Computed values

1. α-cristobalite SiO2(101) with 4.9 single silanols per nm², band of the Si-O stretch of OH bonded to Si (mixed with the bend of OH bonded to Si; motion of the slab's own bonds; 5 modes per cell) at the reacting site before the step O-SiMe3* + Sn(NMe2)4 → O-Sn(NMe2)3* + SiMe3(NMe2) (earlier: SiMe3(NMe2) binds at O-H and loses NMe2 as HNMe2), 1.6 nm² cell: rev-vdW-DF2 average bond length for the stretching mode 1.644 Å
2. Ru(0001), with a quarter layer of O in hcp hollows (2×2), band of the C-H stretch of CH bonded to two C and Pt (the lower in wavenumber of 2 such; one mode per cell) at the reacting site after the step Pt(MeCp)Me3 → Pt(MeCp)Me2* + Me*, 1.0 nm² cell: rev-vdW-DF2 (remark: the product may have lower forms) average bond length for the stretching mode 1.103 Å
3. amorphous InGaZnO<sub>4</sub> slab bearing 6.9 OH per square nanometer of surface, band of the O-H stretch of hydrogen-bonded OH bonded to Si (one mode per cell) at the reacting site after the step O-SiH3* + H2O → O-SiH2(OH)* + H2 (earlier: SiH3(NiPr2) binds at O-H and loses NiPr2 as HNiPr2), 1.2 nm² cell: r2SCAN+rVV10 (remark: one small patch, and a learned potential made the glass; the product may have lower forms) average bond length for the stretching mode 0.998 Å, longitudinal Cartesian force constant between the bonded atoms 33.2 eV/Å², H···O hydrogen bond distance 1.61 Å
4. β-Si<sub>3</sub>N<sub>4</sub>(0001) with no adsorbed species, band of the antisymmetric C-H stretch of CH3 bonded to N (the highest in wavenumber of 3 such; one mode per cell) at the reacting site after the step SiMe3(NMe2) → SiMe3* + NMe2*, 1.5 nm² cell: rev-vdW-DF2 (remark: the product may have lower forms) average bond length for the stretching mode 1.097 Å
5. Si(001)-2×1 with the top layer replaced by Ge, H-covered elsewhere, band of the antisymmetric Si-H stretch of SiH2 bonded to two Ge (one mode per cell) at the reacting site before the step SiH2* → Si* + H2(g) (bridging the two atoms of one dimer (Ge and Ge)), 2.4 nm² cell: r2SCAN+rVV10 average bond length for the stretching mode 1.483 Å, longitudinal Cartesian force constant between the bonded atoms 17.1 eV/Å²
6. hydroxylated monoclinic HfO<sub>2</sub>(-111) with terminal and bridging OH densities of 2.3 and 2.3 nm⁻² respectively, band of the symmetric Ru-C stretch of CH bonded to two C and Ru (one mode per cell) at the reacting site after the step O-H* + RuCp2 → O-Ru(C5H5)* + CpH, 1.3 nm² cell: rev-vdW-DF2 (remark: the product may have lower forms) average bond length for the stretching mode 2.145 Å
7. uncovered (111) face of rhodium, band of the antisymmetric Rh-C stretch of C bonded to O and three Rh (mixed with the skeletal bend at C bonded to O and three Rh; skeletal bend at Rh bonded to C and 9 Rh; 2 modes per cell) at the reacting site after the step CoCp(CO)2 → Co(C5H5)(CO)* + CO*, 1.0 nm² cell: rev-vdW-DF2 (remark: the product may have lower forms) average bond length for the stretching mode 2.077 Å
8. hydroxylated hexagonal La2O3(0001), with 10.0 OH per nm², band of the antisymmetric La-O stretch of OH bonded to three La (mixed with the bend of OH bonded to three La; 2 modes per cell) at the reacting site after the step O-H* + MoO2Cl2 → O-MoO2Cl* + HCl, 1.2 nm² cell: rev-vdW-DF2 (remark: one of several forms of this termination; the product may have lower forms) average bond length for the stretching mode 2.471 Å